Simulation summary

Task: estimate the HISS result for a neutral vacant Mg site in LaMg2Ni9 (No. 166) (36 atoms/cell) (remark: doubtful: the cells may be in different spin or electronic states, so their differences needn't come from the stated change).
Answer: electronic density of states near the Fermi level (within about 0.4 eV) 0.225 states/eV per atom, spin polarization around the Fermi energy 5.23 %, net spin magnetic moment per cell 12.99 Bohr magnetons and maximum local spin moment 0.899 Bohr magnetons

Q: What does PBEsol+D3(BJ) give for a neutral vacant Se site in CsHgLiSe2 (No. 12) (vs. pure elements, 30 atoms/cell) (remark: doubtful: it includes the strain energy of another functional's geometry)?
A: The defect formation enthalpy ΔHf is 1.66 eV.

Task: estimate the optB88-vdW result for the (110) surface of TiIrZn2 (F-43m) (12.9 Å film) (remark: doubtful: the cells may differ in a second way, such as a distortion that only some of them made, so their differences needn't come from the stated change).
Answer: electronic density of states near the Fermi level (within about 0.2 eV) 0.662 states/eV per atom

Q: What does EAM (force field) give for the (10-10) Cu3Ni3Ti2 surface (No. 155) (9.8 Å slab)?
A: The surface energy per unit area is 1.53 J/m2.

Q: What does PBEsol give for substitutional W on the Nb site in C4NbTa2V (No. 166) (sublattice concentration 1/4)?
A: The energy of substitution is 1.45 eV.

Task: estimate the PBEsol+DMFT result for Pd6AlIn (Fm-3m).
Answer: largest paramagnetic-state d-shell local moment at long times 0.034 Bohr magnetons, largest equal-time local magnetic moment of any d shell 0.681 Bohr magnetons and quasiparticle mass enhancement 1.059

Q: What does vdW-DF-cx give for the (001) ullmannite-type IrSbSe surface (9.3 Å slab)?
A: The EA is 4.76 eV.

Q: What does LDA give for substitutional Te on the Se site (next to 2 Pd and 1 Sn) in PdSe4Sn (No. 12) (sublattice concentration 1/24) (remark: doubtful: it includes the strain energy of another functional's geometry)?
A: The energy of substitution is 0.15 eV.

Q: What does LDA give for the (110) CoMnRuSn surface (No. 216) (8.6 Å slab)?
A: The electronic density of states near the Fermi level (within about 0.2 eV) is 1.096 states/eV per atom, the spin polarization around the Fermi energy is 38.57 % and the maximum local spin moment is 3.159 Bohr magnetons.

Q: What does r²SCAN give for a neutral Y-on-In antisite in AuInY (No. 157) (27 atoms/cell)?
A: The average outward relaxation of the first-neighbor shell around the defect is 0.014 Å and the maximum host-atom displacement is 0.146 Å.

Q: What does AM05 give for Ti at a substitutional site in fcc Zr (sublattice concentration 1/27)?
A: The electronic density of states near the Fermi level (within about 0.4 eV) is 1.506 states/eV per atom.

Q: What does HSE12s give for a neutral Rh vacancy in Rh6SnSb (Fm-3m) (32-atom cell)?
A: The electronic density of states near the Fermi level (within about 0.4 eV) is 0.590 states/eV per atom.

Q: What does r²SCAN give for Cd substituting for Mn in Sr3MnN3 (Cmcm) (1 in 4)?
A: The energy of substitution is 2.72 eV.

Q: What does SCAN give for the (11-20) MgPbSSe surface (No. 187) (6.0 Å slab)?
A: The EA is 4.34 eV.

Q: What does PBEsol give for a neutral vacant Pd site in Au6Pd (No. 123) (28-atom simulation cell, Au-rich chemical potentials)?
A: The defect formation enthalpy ΔHf is 1.25 eV.

Q: What does PBEsol give for the (101) Hf5Sb2Sn surface (No. 140) (5.0 Å slab)?
A: The surface energy per unit area is 1.32 J/m2.

Task: estimate the N12 result for BiSbY2Zr2 (No. 63).
Answer: electronic density of states near the Fermi level (within about 0.4 eV) 0.968 states/eV per atom

Task: estimate the PET-OMAD-S (machine-learned potential) result for substitutional Al on the Zn site in CuPd9Zn2 (No. 123) (sublattice concentration 1/8).
Answer: energy of substitution -1.32 eV

Q: What does r²SCAN give for Al4Co7IrTa4 (No. 71) (closely spaced dopants)?
A: The electronic density of states near the Fermi level (within about 0.4 eV) is 0.202 states/eV per atom, the spin polarization around the Fermi energy is 98.39 %, the net spin magnetic moment per cell is 16 Bohr magnetons and the maximum local spin moment is 1.302 Bohr magnetons.

Q: What does LDA give for NiRh2Ru7 (No. 156)?
A: The electronic density of states near the Fermi level (within about 0.4 eV) is 1.041 states/eV per atom.

Q: What does r²SCAN give for a neutral Sn-on-Se antisite (next to 3 Ca, 1 Mn and 2 Sn) in Ca2MnSe4Sn (No. 10) (vs. pure elements, 32 atoms/cell)?
A: The defect formation enthalpy ΔHf is 3.90 eV.

Task: estimate the MS1 result for substitutional In on the Zn site (next to 6 Pd and 8 Zn) in Pd2Zn3 (No. 166) (sublattice concentration 1/21).
Answer: electronic density of states near the Fermi level (within about 0.4 eV) 0.221 states/eV per atom

Q: What does HSE06 give for substitutional Li on the Cu site (site 1 of 2) in Ag3Cu4 (No. 146) (6.25% Li-doped)?
A: The electronic density of states near the Fermi level (within about 0.4 eV) is 0.234 states/eV per atom.

Q: What does r²SCAN give for substitutional W on the Ga site in B2 CoGa (No. 221) (sublattice concentration 1/16) (remark: doubtful: the cells may be in different spin or electronic states, so their differences needn't come from the stated change)?
A: The energy of substitution is 0.18 eV.

Task: estimate the PBEsol result for a neutral vacant Ag site in AgCsNpS3 (No. 63) (36 atoms/cell).
Answer: average outward relaxation of the first-neighbor shell around the defect -0.101 Å and maximum host-atom displacement 0.118 Å

Task: estimate the HSE06+D3 result for substitutional Sn on the Se site in Se2Si (No. 12) (sublattice concentration 1/24).
Answer: calculated max. energy gap near EF 2.442 eV and calculated occupied-unoccupied gap 2.442 eV
In experiments on undoped Se2Si (phase not stated), the band gap is 2.4 eV.

Task: estimate the r2SCAN+rVV10 result for substitutional Au on the Hg site (site 1 of 2) in ordered Cd0.5Hg0.5Se (No. 1) (sublattice concentration 1/8).
Answer: calculated occupied-unoccupied gap 0.000 eV

Q: What does PBEsol give for In substituting for Ti in L12 TiIr3 (Pm-3m) (1 in 8)?
A: The electronic density of states near the Fermi level (within about 0.4 eV) is 0.758 states/eV per atom.

Q: What does PBEsol give for substitutional Ni on the Pd site (next to 2 Mg and 10 Pd) in MgPd5 (No. 155) (sublattice concentration 1/20)?
A: The electronic density of states near the Fermi level (within about 0.4 eV) is 1.250 states/eV per atom, the spin polarization around the Fermi energy is -9.97 %, the net spin magnetic moment per cell is 1.725 Bohr magnetons and the maximum local spin moment is 0.661 Bohr magnetons.

Q: What does rMS-RPBEl give for the (100) surface of Pd3Zn2O8 (C2/m) (9.4 Å film) (remark: doubtful: it includes the strain energy of another functional's geometry)?
A: The surface energy per unit area is 0.22 J/m2.

Q: What does r²SCAN give for Cs2S3TeY2 (No. 156)?
A: The atomic volume is 31.4 Å3/atom.

Task: estimate the r²SCAN result for GeSiV (No. 151).
Answer: atomic volume 13.4 Å3/atom